[DFT (r2SCAN)] CsSc4Zr2N7 (R-3m): density = 5.35 g/cm³, energy above competing phases = 32 meV/atom, cohesive energy = 6.24 eV/atom
[r²SCAN+rVV10] Bi10MnTe7 (P-3m1): density = 8.27 g/cm³, energy above competing phases = 27 meV/atom, cohesive energy = 2.77 eV/atom, states at Fermi level = 0.04 per eV per atom
[DFT (r2SCAN)] PbZrO4 (P2/c): density = 7.62 g/cm³, energy above competing phases = 35 meV/atom, cohesive energy = 5.60 eV/atom
[DFT (r2SCAN)] Ti2Mo2MnAlSi2 (I4/m): density = 6.10 g/cm³, energy above competing phases = 90 meV/atom, cohesive energy = 5.08 eV/atom, states at Fermi level = 0.56 per eV per atom